Calculated properties

a rearranged form of bare monoclinic ZrO2(001), after replacing 5.6 O per nm² by 2 Cl each, 1.07 nm² cell by HSE06//r2SCAN+rVV10 (remark: a rebuilt layer, which a real surface needn't reach) => E_HOMO of the slab's top half (vs. vacuum level) -8.69 eV, local LUMO energy in the slab's upper half (vacuum level as zero) -4.15 eV
hydroxylated α-Al2O3(1-102), with 4.1 terminal OH and 4.1 bridging OH per nm², after replacing 5.8 OH per nm² by Cl, 1.22 nm² cell by HSE06//r2SCAN+rVV10 (remark: a rebuilt layer, which a real surface needn't reach; the starting surface has a lower form) => E_HOMO of the slab's top half (vs. vacuum level) -8.76 eV, local LUMO energy in the slab's upper half (vacuum level as zero) -2.42 eV
reconstructed clean β-Si₃N₄(0001) surface after adsorption of 12.0 H/nm², 1.50 nm² cell by r2SCAN+rVV10 (remark: a rebuilt layer, which a real surface needn't reach) => E_HOMO of the slab's top half (vs. vacuum level) -5.16 eV, local LUMO energy in the slab's upper half (vacuum level as zero) -0.58 eV
bare tetragonal SrTiO3(001), SrO-ended, 1.21 nm² cell by r2SCAN+rVV10 => E_HOMO of the slab's top half (vs. vacuum level) -4.13 eV, local LUMO energy in the slab's upper half (vacuum level as zero) -1.73 eV
initially bare rutile TiO₂(110) surface at HBr coverage of 7.8 nm⁻², 1.15 nm² cell by HSE06//r2SCAN+rVV10 (remark: a rebuilt layer, which a real surface needn't reach; sensitive to the slab's thickness) => E_HOMO of the slab's top half (vs. vacuum level) -7.92 eV, local LUMO energy in the slab's upper half (vacuum level as zero) -6.15 eV
initially clean GaAs(110) with 6.7 adsorbed HBr molecules per nm², 1.35 nm² cell by r2SCAN+rVV10 (remark: a rebuilt layer, which a real surface needn't reach; this method missed its lab check on level shifts) => E_HOMO of the slab's top half (vs. vacuum level) -4.78 eV, local LUMO energy in the slab's upper half (vacuum level as zero) -3.15 eV
initially bare α-quartz SiO2(0001), closed by siloxane bridges, after replacing 2.8 O per nm² by S, 1.44 nm² cell by HSE06//r2SCAN+rVV10 => E_HOMO of the slab's top half (vs. vacuum level) -7.14 eV, local LUMO energy in the slab's upper half (vacuum level as zero) -1.99 eV
AlN(10-10) (one OH per top Al, one H per top N) after HCl adsorption of 8.6 nm⁻², 0.93 nm² cell by HSE06//r2SCAN+rVV10 (remark: a rebuilt layer, which a real surface needn't reach; the starting surface has a lower form) => E_HOMO of the slab's top half (vs. vacuum level) -7.12 eV, local LUMO energy in the slab's upper half (vacuum level as zero) -2.43 eV
Cl/Si(111), coverage 2.6 Cl nm⁻², adsorbed on the clean 2×2 adatom/rest-atom reconstruction, 1.53 nm² cell by r2SCAN+rVV10 (remark: a rebuilt layer, which a real surface needn't reach; this method missed its lab check on level shifts) => E_HOMO of the slab's top half (vs. vacuum level) -5.08 eV, local LUMO energy in the slab's upper half (vacuum level as zero) -4.47 eV
GaN(10-10), with one NH2 on each top Ga and one H on each top N, after adsorbing 8.1 HF per nm², 0.99 nm² cell by r2SCAN+rVV10 => E_HOMO of the slab's top half (vs. vacuum level) -4.56 eV, local LUMO energy in the slab's upper half (vacuum level as zero) -1.64 eV
bixbyite Y₂O₃(111) with 0.5 O nm⁻² substituted by S, starting from the clean surface, 1.94 nm² cell by r2SCAN+rVV10 => E_HOMO of the slab's top half (vs. vacuum level) -5.37 eV, local LUMO energy in the slab's upper half (vacuum level as zero) -2.51 eV
4H-polytype SiC(000-1) with a single H on each top C atom, after it has adsorbed 6.1 HF per nm², 0.98 nm² cell by HSE06//r2SCAN+rVV10 (remark: a rebuilt layer, which a real surface needn't reach; on the hexagonally stacked one of this polytype's two terraces; r2SCAN+rVV10 missed its lab check on level shifts) => E_HOMO of the slab's top half (vs. vacuum level) -6.01 eV, local LUMO energy in the slab's upper half (vacuum level as zero) -2.50 eV
Ge(100)-(2×1) passivated with one Cl per dimer atom, in which 6.3 Cl/nm² have been swapped for F, 1.28 nm² cell by r2SCAN+rVV10 (remark: this method missed its lab check on level shifts) => E_HOMO of the slab's top half (vs. vacuum level) -7.23 eV, local LUMO energy in the slab's upper half (vacuum level as zero) -5.91 eV